DFT results

M-phase (P21/c) Hf₀.₅Zr₀.₅O₂ (011) film with 8 layers of metal ions and vacuum on both sides, layered Hf/Zr ordering, 4 adsorbed H₂O per face, 38 Å² surface cell by LDA on r2SCAN+rVV10 geometries (remark: the same calculation in r2SCAN+rVV10 missed its lab check) -> surface formation energy (mean of both faces, relative to the crystal and free H2O at 0 K) -1.01 J m⁻², integral adsorption energy per H₂O, starting from the uncovered film (negative for exothermic uptake) -1.621 eV
Hf-substituted R3m InGaZnO₄ (In-site fraction 6.25%, dopant density 7.7×10²⁰ cm⁻³), crystal with Ga and Zn in separate layers, periodic array of neutral dopants, at the undoped r2SCAN lattice, site symmetry 3m, no spin-orbit coupling by TASK on r2SCAN geometries (remark: not checked against measurements; another form is close in energy, and other methods may prefer it) -> band velocity at EF normalised to the undoped value after correction for band folding by the dopant array 0.99, fraction of spectral weight remaining in the unfolded band at the Fermi surface (FS) 99 %, Hf character of the band at the Fermi surface 0.6 %, projected weight of the undoped band on the atom to be replaced, at the Fermi surface 1.7 %